At the DFT-r2SCAN level, InAu₃Cu (#59) shows a states at the Fermi level of 0.34 per eV per atom.

At the DFT-r2SCAN level, In₂Nb₃ScC₂ (#156) shows a states at the Fermi level of 0.24 per eV per atom.